DFT results

compound; case; method; remark; mean effective coordination number of Ge; mean bond length of Ge [Å]; mean Bader charge of Ge [e]; mean change in the bond vectors far from the dopants [Å]
unsupported 6-cation-layer (111) slab cleaved from ferroelectric o-Hf0.5Zr0.5O2 (Pca21); polar axis c, Hf and Zr in alternate planes, with 1 × (OH⁻ added on the positive face and H⁺ added on the negative face), doped with 1 Ge for Hf per 45 Å² cell, dopants in the outermost cation layer at the polarization's positive face; r²SCAN+rVV10; not checked against measurements; 4.9; 1.868; 2.43; 0.00